r2SCAN+rVV10 run on Sm5Bi4Te (space group I4/m), neutral Te vacancy, Te-rich finished: formation energy = 4.62 eV
DFT-r2SCAN run on Al7C3N3 (space group P6_3mc) finished: bulk elastic modulus = 181 GPa
DFT-r2SCAN run on Fe7Ga3 (space group C2/m) finished: shear modulus of elasticity = 50 GPa, Young's modulus = 135 GPa
DFT-r2SCAN run on Zr4AsTe5 (space group R-3m) finished: formation enthalpy = -1.05 eV atom⁻¹